Ir (Fm-3m), substitutional Mn-Mn pair on Ir sites, supercell of 108 sites, pair 3.82 Å apart on sites 3.85 Å apart with 4 host neighbours in common, moments aligned parallel by r²SCAN (remark: not checked against measurements) → energy of another magnetic state above this one, with antiparallel moments 0.037 eV
zinc-blende GaP (F-43m), Si on P's site, in its lowest form at each charge by HSE (remark: not checked against measurements) → hydrostatic strain-induced shift in formation energy for charge state q = -1 at ΔV/V = -1.5%, with EF at the valence band maximum 34 meV, hydrostatic strain-induced shift in formation energy for charge state q = -1 at ΔV/V = +1.5%, with EF at the valence band maximum -35 meV, change in defect formation energy at -2% biaxial strain in the (001) plane, most favorable orientation, charge state -1, Fermi level at the VBM -30 meV, change in defect formation energy at +2% biaxial strain in the (001) plane, most favorable orientation, charge state -1, Fermi level at the VBM -191 meV, formation energy at -1% strain under [110] uniaxial stress relative to the unstrained crystal, charge state -1, energetically most favourable orientation, Fermi level at the valence band maximum -48 meV, formation energy at +1% strain under [110] uniaxial stress relative to the unstrained crystal, charge state -1, energetically most favourable orientation, Fermi level at the valence band maximum -47 meV
an Al vacancy near the interface of pseudomorphic Al0.5Ga0.5N on GaN(0001), 3.5 Å into the Al0.5Ga0.5N from interface 2, the N face, (000-1), of GaN against Al0.5Ga0.5N, at a site bonded to 4 N by HSE (remark: one site in one model; a metastable level; a broken-symmetry spin state; this method missed its lab check) → vertical charge transition level above the GaN VBM (charge +1 → 0) 0.94 eV, reorganization energy in the final charge state, q = +1 → 0 0.38 eV, vertical charge transition level above the GaN VBM (charge 0 → +1) 0.19 eV, reorganization energy in the final charge state, q = 0 → +1 0.37 eV, mass-weighted atomic displacement on charge capture or emission, ΔQ (+1/0) 1.4 amu^½ Å
SiC (F-43m), interstitial N at the C-core 90° Lomer dislocation, Burgers vector 1/2⟨110⟩, line along ⟨110⟩, glide plane (001), core structure: 5/7 ring, one defect per 12.3 Å of line by HSE06 on r2SCAN geometries (remark: the same calculation in r2SCAN missed its lab check in Si; may be much too strong, as the cell's other dislocations add to the shear; the core shifts or is rebuilt, so it depends on the defects' spacing; the crystal between the cell's cores is strongly sheared) → defect–dislocation binding energy at EF = EV + 0.34 eV, positive for attraction 2.66 eV, defect–dislocation binding energy at EF = EV + 2.18 eV, positive for attraction 3.58 eV
GaAs, Va_As-C_As pair, charge +1, spin 1/2, about Cs symmetry, nucleus: Ga with 4 As at 2.45 to 2.48 Å, 4.0 Å from the atom with the most spin, mean of 2 alike by r2SCAN on HSE06 geometries (remark: this charge is never the stable one; the isotropic part lacks core polarization; in a test radical the isotropic part was over 25% off the all-electron value) → gallium-69 contact hyperfine constant 59.9 MHz, anisotropic part (A∥ − a_iso)/2 of the ⁶⁹Ga hyperfine interaction 3.96 MHz
diamond (C), Ge_C-Be_C pair, charge -1, spin 1/2, about C3v symmetry, nucleus: C with 4 C at 1.53 to 1.55 Å, 4.95 Å from the atom with the most spin, mean of 3 alike by PBEsol on HSE06 geometries → A_iso(¹³C) 18.1 MHz, axial component b of the carbon-13 hyperfine tensor (A∥ = a + 2b) 1.92 MHz, local spin population from Voronoi analysis 0.016 electrons
non-crystalline In-Zn oxide of metal composition In:Zn = 1:1, O atom (bonded to 1 In and 3 Zn; 2.99 Å from the defect) at an O vacancy holding two H (charge +2; as one H on metal and a hydroxyl; the missing O was bonded to 2 In and 2 Zn; nearest metals Zn at 1.9 Å, In at 2.1 Å, Zn at 2.6 Å, In at 3.0 Å and In at 3.6 Å) by r²SCAN (remark: such values missed their lab check; a learned potential made the glass; the sign means little, as η is near 1) → C_Q(¹⁷O) 2.45 MHz, quadrupole asymmetry parameter η 1
reaction Cu(iPr-amd)* → Cu(CH3CH(CH2)NC(CH3)NCH(CH3)CH3)* + H* on Al-terminated θ-CuAl2(001) precovered with 2.7 CH3CH(CH2)CH3 per nm², 1.83 nm² cell, iPr-amd: N,N'-diisopropylacetamidinate by RPBE//rev-vdW-DF2 (remark: the surface itself rearranges; the layer rearranges into a lower form than its reference; counts from the reactant's rearranged layer; the search may have missed a lower arrangement of the layer) → activation barrier relative to the adsorbed reactant 1.90 eV
baddeleyite-type HfO2, W_Hf-Sn_Hf pair, charge -1, spin 1/2, about C1 symmetry, nucleus: O with 2 Hf at 2.01 to 2.10 Å and 1 Sn at 2.06 Å, 4.61 Å from the atom with the most spin by HSE (remark: this charge is never the stable one; may be spin-contaminated) → smallest-magnitude principal value of the ¹⁷O hyperfine tensor 44.3 MHz, ¹⁷O HFC principal value Aii (second largest in magnitude) 45.0 MHz, ¹⁷O A-tensor eigenvalue of largest magnitude 69.6 MHz, core correction A1c to the ¹⁷O Fermi-contact hyperfine coupling -5.81 MHz
non-crystalline Ga-Zn oxide of metal composition Ga:Zn = 1:1, O atom (bonded to 1 Ga and 2 Zn; 3.24 Å from the defect) at an O vacancy holding one H (charge +1; as H on metal; the missing O was bonded to 1 Ga and 3 Zn; nearest metals Ga at 1.9 Å, Zn at 2.1 Å, Zn at 2.7 Å, Ga at 2.8 Å and Zn at 3.1 Å) by r²SCAN (remark: such values missed their lab check; a learned potential made the glass) → C_Q(¹⁷O) 5.41 MHz, quadrupole asymmetry parameter η 0.79
gaseous GaCl2(NiPr2), name: dichloro(diisopropylamido)gallium by binary-encounter-Bethe (BEB) theory on Hartree-Fock orbitals with an ωB97M-V threshold (remark: not checked against measurements) → ⟨σ_ion v⟩ for Maxwellian electrons at kT_e = 2 eV 4.8e-16 m³/s, ⟨σ_ion v⟩ for Maxwellian electrons at kT_e = 3 eV 4.1e-15 m³/s, ⟨σ_ion v⟩ for Maxwellian electrons at kT_e = 5 eV 2.9e-14 m³/s, ⟨σ_ion v⟩ for Maxwellian electrons at kT_e = 10 eV 1.7e-13 m³/s
inverse spinel Zn2SnO4 (P4122), Pd_Sn defect, atoms exchanged with reservoirs of the pure elements by r2SCAN with HSE06 band edges (remark: not checked against measurements) → defect formation energy E^f for a mid-gap Fermi level 3.87 eV, energetically most favorable charge state, Fermi level halfway between VBM and CBM 0.00 e
InP, Na_In defect, charge -1, spin 1/2, about C3v symmetry, nucleus: P with 3 In at 2.55 to 2.56 Å and 1 Na at 2.79 Å, with the most spin by PBEsol on HSE06 geometries → local spin population from Voronoi analysis 0.435 electrons
H-passivated Si(100)-2×1 surface made up of H–Si–Si–H dimers, band of the antisymmetric deformation of CH3 bonded to N (4 modes per cell) at the reacting site after the step Si-H* + Mo(NtBu)2(NMe2)2 → Si-Mo(NtBu)2(NMe2)* + HNMe2, cell area 1.2 nm² by r2SCAN+rVV10 (remark: the product may have lower forms) → minimum harmonic wavenumber among the band's modes 1458 1/cm, harmonic wavenumber of the highest mode in the band 1490 1/cm
a-Ga2O3, O atom (bonded to 4 Ga at 1.92 to 2.07 Å), quenched structure 6, no defects by LAK on r2SCAN geometries (remark: such values missed their lab check; a learned potential made the glass) → C_Q(¹⁷O) 2.45 MHz
Al(CH3)2 adsorbed on O-precovered (16.7 nm⁻²) Al-terminated RuAl(100), surface cell area 1.07 nm² by rev-vdW-DF2 (remark: this method missed its lab check on clean surfaces; the surface itself rearranges; the layer rearranges into a lower form than its reference; an adsorbed state may be short-lived) → formation energy relative to Al(s), CH4(g) and H2(g) -1.73 eV
HfZrO4 (Pc), H_i-Y_Zr pair, M_tot = 1 μ_B at q = +1, M_tot = 0 μ_B at q = 0, metastable state at q = 0 by HISS (remark: the same atoms are lower as another defect; such values missed their lab check) → Franck–Condon relaxation energy in charge state +1 after a vertical transition from charge state 0 1.29 eV, electron–phonon coupling strength (Huang–Rhys factor) in charge state +1, from the geometry of charge state 0 39, effective harmonic phonon energy of the q = +1 potential energy curve in the +1/0 configuration coordinate diagram 28 meV, Franck–Condon relaxation energy in charge state 0 after a vertical transition from charge state +1 1.46 eV, electron–phonon coupling strength (Huang–Rhys factor) in charge state 0, from the geometry of charge state +1 42, effective harmonic phonon energy of the q = 0 potential energy curve in the +1/0 configuration coordinate diagram 30 meV
H3PO4-mediated Si–N bond breaking with H3O⁺ participation in the Si(NHSiH3)F2-NHSiH3 cluster model of SiN_x in aqueous media, associative mechanism, 3 additional explicit waters, preformed etchant complex at 1 mol/L by PBE0-D3(BJ)/SMD//B3LYP-D4 (remark: this method missed its lab check; the change with temperature is unreliable; ωB97M-V's Si-N barriers are far below those from measured etch rates) → common logarithm of the transition-state theory (TST) rate per bond per second with 1 molar pre-associated etchant at 80 °C 3.9, common logarithm of the transition-state theory (TST) rate per bond per second with 1 molar pre-associated etchant at 160 °C 3.8
GaN, P_N-B_Ga pair, charge +1, spin 1/2, about Cs symmetry, nucleus: Ga with 3 N at 1.92 to 1.93 Å and 1 P at 2.26 Å, 2.26 Å from the atom with the most spin by HSE (remark: this charge is never the stable one; the isotropic part lacks core polarization) → gallium-69 contact hyperfine constant -41.3 MHz, anisotropic part (A∥ − a_iso)/2 of the ⁶⁹Ga hyperfine interaction 3.44 MHz
the gas-phase reaction [B(SiH3)3]2 → 2 B(SiH3)3 by a collision-limit estimate on CCSD(T)//PBE0-D3(BJ) (remark: not checked against measurements) → log10 of an upper bound on the high-pressure rate constant in s⁻¹ at 200 °C -2.9, log10 of an upper bound on the high-pressure rate constant in s⁻¹ at 300 °C 1.1, log10 of an upper bound on the high-pressure rate constant in s⁻¹ at 400 °C 3.8
amorphous In-Zn oxide (In:Zn = 5:1), O atom (bonded to 4 In; 2.92 Å from the defect) at an O vacancy (charge +2; the missing O was bonded to 3 In; nearest metals In at 1.9 Å, In at 2.1 Å, In at 3.0 Å, In at 3.6 Å and In at 3.7 Å) by LAK on r2SCAN geometries (remark: such values missed their lab check; a learned potential made the glass; includes a lasting rearrangement of the glass) → C_Q(¹⁷O) 1.69 MHz
Ti2AlN (P63/mmc), diffusion of interstitial O by r²SCAN (remark: not checked against measurements) → Em in the (001) plane (w/o ZPE) 1.68 eV, zero-point-corrected activation energy for migration in the (001) plane 1.66 eV
unfunctionalized RuO2(110), ordered monolayer of the thiol C6H6S (R-SH → RS* + H*, R = phenyl, H* on a surface anion), 5.1 × 10¹⁴ molecules/cm², 2 per cell by rev-vdW-DF2 (remark: this kind of calculation missed its lab check; r2SCAN+rVV10's magnetism here may be an artefact; such tilts were far too large; without spin, though the layer may be magnetic) → average tail tilt angle from the surface normal 31 °
bare Re(0001), reaction AlMe3 → AlMe2* + Me* (dissociative adsorption), 1.05 nm² cell by rev-vdW-DF2//r2SCAN+rVV10 (remark: not checked against measurements) → E_ads before reaction (negative = bound) -1.73 eV, E_rxn (product vs. separated reactants) -2.13 eV, ΔE_rxn from the separated reactants to the product, at the most favourable site found -2.27 eV